Simulation summary

- Cl6 Fr1 Ir1 (R$\bar{3}$m): r²SCAN+rVV10 imaginary part of the interband dielectric function at 3 eV 0.44, imaginary part of the interband dielectric function at 5 eV 0.57
- Mg1 Rh2 Zr3 (P4mm): DFT (r2SCAN) imaginary part of the interband dielectric function at 0.5 eV 100, imaginary part of the interband dielectric function at 0.75 eV 63, imaginary part of the interband dielectric function at 1 eV 40, imaginary part of the interband dielectric function at 1.25 eV 27, imaginary part of the interband dielectric function at 1.5 eV 26, imaginary part of the interband dielectric function at 2 eV 21
- Ge1 Ni1 Sn1 (F$\bar{4}$3m): DFT (r2SCAN) imaginary part of the interband dielectric function at 3 eV 13, imaginary part of the interband dielectric function at 5 eV 7.0
- Ge1 Ni2 Y2 (C2/c): DFT (r2SCAN) imaginary part of the interband dielectric function at 0.5 eV 73, imaginary part of the interband dielectric function at 0.75 eV 46, imaginary part of the interband dielectric function at 1 eV 33, imaginary part of the interband dielectric function at 1.25 eV 26, imaginary part of the interband dielectric function at 1.5 eV 24, imaginary part of the interband dielectric function at 2 eV 18
- La2 S1 Se1 (Pmmn): r²SCAN+rVV10 imaginary part of the interband dielectric function at 3 eV 2.0, imaginary part of the interband dielectric function at 5 eV 5.6
- Ga4 Ir1 La1 (Cmcm): DFT (r2SCAN) imaginary part of the interband dielectric function at 0.5 eV 59, imaginary part of the interband dielectric function at 0.75 eV 57, imaginary part of the interband dielectric function at 1 eV 44, imaginary part of the interband dielectric function at 1.25 eV 35, imaginary part of the interband dielectric function at 1.5 eV 30, imaginary part of the interband dielectric function at 2 eV 21
- C4 Hf1 Zr5 (C2/m): DFT (r2SCAN) imaginary part of the interband dielectric function at 3 eV 12, imaginary part of the interband dielectric function at 5 eV 8.1
- Ca1 Cu2 Eu2 O6 (C2/c): r²SCAN+U imaginary part of the interband dielectric function at 3 eV 2.1, imaginary part of the interband dielectric function at 5 eV 1.7
- Al5 Ga1 Zr2 (Pbam): DFT (r2SCAN) imaginary part of the interband dielectric function at 3 eV 17, imaginary part of the interband dielectric function at 5 eV 15
- Ca1 Ga6 Y1 (Pmm2): DFT (r2SCAN) imaginary part of the interband dielectric function at 3 eV 17, imaginary part of the interband dielectric function at 5 eV 6.1
- ErPt2Sn (P63/mmc): DFT (r2SCAN) imaginary part of the interband dielectric function at 0.5 eV 40, imaginary part of the interband dielectric function at 0.75 eV 19, imaginary part of the interband dielectric function at 1 eV 31, imaginary part of the interband dielectric function at 1.25 eV 32, imaginary part of the interband dielectric function at 1.5 eV 15, imaginary part of the interband dielectric function at 2 eV 11
- Ca1 In2 La1 Mg2 (P$\bar{3}$m1): DFT (r2SCAN) imaginary part of the interband dielectric function at 3 eV 9.8, imaginary part of the interband dielectric function at 5 eV 4.7
- Au1 Ba1 Ni1 Sn2 (P4/nmm): DFT (r2SCAN) imaginary part of the interband dielectric function at 0.5 eV 42, imaginary part of the interband dielectric function at 0.75 eV 39, imaginary part of the interband dielectric function at 1 eV 29, imaginary part of the interband dielectric function at 1.25 eV 22, imaginary part of the interband dielectric function at 1.5 eV 19, imaginary part of the interband dielectric function at 2 eV 12
- Rh5 Y4 Zr1 (P4/mmm): DFT (r2SCAN) imaginary part of the interband dielectric function at 3 eV 9.8, imaginary part of the interband dielectric function at 5 eV 9.9
- Al3 Ni2 Ti3 (P$\bar{6}$2m): DFT (r2SCAN) imaginary part of the interband dielectric function at 0.5 eV 60, imaginary part of the interband dielectric function at 0.75 eV 43, imaginary part of the interband dielectric function at 1 eV 50, imaginary part of the interband dielectric function at 1.25 eV 47, imaginary part of the interband dielectric function at 1.5 eV 33, imaginary part of the interband dielectric function at 2 eV 25
- Hf3 Mg2 Zn2 (Cmmm): DFT (r2SCAN) imaginary part of the interband dielectric function at 3 eV 13, imaginary part of the interband dielectric function at 5 eV 4.9